DFT results

Ni on a Si site at the Σ5 (310)[001] symmetric tilt grain boundary of CaF2-type NiSi2, substituting on the most open Si site, one antisite atom per 0.92 nm²; r2SCAN (remark: not checked against measurements); segregation energy from a substitutional site in bulk NiSi2 (negative if bound) 0.55 eV